Compound & Space group & System & Functional & Anomalous Hall conductivity [S/cm] & Anomalous Nernst conductivity [A/(m K)] \\
\hline
Rh2FeAl & Fm-3m & axis: c & PBE, intrinsic part, bands filled at 300 K & 627 & -1.40 \\